Simulation summary

1. FeNiSr2O6 (No. 225): r²SCAN density 5.84 g/cm³, energy above competing phases 68 meV/atom, cohesive energy 5.04 eV/atom, states at Fermi level 0.34 per eV per atom
2. Tl4CsBrCl4 (No. 164): r²SCAN density 5.45 g/cm³, cohesive energy 2.88 eV/atom
3. cubic perovskite UKO3: r²SCAN density 6.77 g/cm³, cohesive energy 6.17 eV/atom
4. TiNi2Si2 (I4/mmm), no spin: r²SCAN density 5.78 g/cm³, cohesive energy 5.31 eV/atom, states at Fermi level 0.766 per eV per atom
5. FeCuNa2O4 (No. 11): r²SCAN density 4.63 g/cm³, energy above competing phases 50 meV/atom, cohesive energy 4.19 eV/atom
6. Tl2KCs2F5 (No. 84): r²SCAN density 5.76 g/cm³, energy above competing phases 37 meV/atom, cohesive energy 3.52 eV/atom
7. BiOF (No. 107): PBE density 8.25 g/cm³, energy above competing phases 79 meV/atom, cohesive energy 3.99 eV/atom [experiment: BiOF (zavaritskite, P4/nmm): density = 9.21 g/cm³ (from X-ray cell)]
8. HoAu3 (Pm-3m): PBE density 15.36 g/cm³, states at Fermi level 0.49 per eV per atom
9. Mn2OSe (I-42d): BEEF-vdW density 4.73 g/cm³
10. GaMgLa (No. 189): r²SCAN density 5.03 g/cm³, energy above competing phases -45 meV/atom, cohesive energy 3.38 eV/atom, states at Fermi level 0.15 per eV per atom
11. LaSb2 (No. 64): r²SCAN+rVV10 density 6.90 g/cm³, energy above competing phases -10 meV/atom, cohesive energy 4.32 eV/atom, states at Fermi level 0.27 per eV per atom
12. NaVF3 (R3c): r²SCAN density 3.48 g/cm³, energy above competing phases 12 meV/atom, cohesive energy 4.70 eV/atom
13. BeH2F4 (No. 122): PBE density 1.34 g/cm³, energy above competing phases -14 meV/atom, cohesive energy 4.12 eV/atom
14. Li2SiO3 (No. 39): r²SCAN density 2.48 g/cm³, energy above competing phases 21 meV/atom, cohesive energy 5.44 eV/atom [experiment: Li2SiO3 (Cmc21): density = 2.52 g/cm³ (298 K)]
15. Hg2BrCl (I4mm): r²SCAN+D4 density 7.35 g/cm³, energy above competing phases 3 meV/atom
16. Mo5Si2P (No. 69): PBE density 8.26 g/cm³, cohesive energy 5.91 eV/atom, states at Fermi level 0.86 per eV per atom
17. IrLu (No. 225): r²SCAN density 14.47 g/cm³, energy above competing phases 554 meV/atom, cohesive energy 6.19 eV/atom, states at Fermi level 0.07 per eV per atom
18. AgKO2 (No. 74): r²SCAN+rVV10 density 5.41 g/cm³, energy above competing phases 39 meV/atom, cohesive energy 3.23 eV/atom
19. RbBr3 (No. 166): r²SCAN+rVV10 density 2.66 g/cm³, energy above competing phases 114 meV/atom, cohesive energy 2.27 eV/atom
20. ZrIn2Br6 (No. 225): r²SCAN+rVV10 density 4.68 g/cm³, energy above competing phases 15 meV/atom, cohesive energy 3.46 eV/atom
21. ZnFe12N4 (No. 204): r²SCAN density 7.10 g/cm³, energy above competing phases 73 meV/atom, cohesive energy 4.52 eV/atom, states at Fermi level 0.31 per eV per atom
22. Fe2NaRbO4 (No. 7): PBE density 3.74 g/cm³, cohesive energy 4.50 eV/atom
23. VTaSr2O6 (No. 87): r²SCAN+U density 6.71 g/cm³
24. ZnCa2Li (No. 123): r²SCAN density 2.28 g/cm³, energy above competing phases 12 meV/atom, cohesive energy 1.93 eV/atom, states at Fermi level 0.66 per eV per atom